DFT results

formula & system & theory & remark & nuclear quadrupole coupling constant C_Q of ⁶⁷Zn [MHz] \\
\hline
amorphous phase of InGaZnO$_4$ (270 K/ps quench) & Zn atom (bonded to 5 O; to 4 O without the defect; 2.40 Å from the defect) at interstitial H (charge -1; as a hydroxyl; nearest metals Zn at 2.4 Å, Zn at 2.5 Å, In at 2.7 Å, In at 2.8 Å and Ga at 3.2 Å) & HSE06 on r2SCAN geometries & such values missed their lab check; a learned potential made the glass; metals trap two of the electrons, and in HSE06 such forms are almost never as stable as charge +1 & 19.3 \\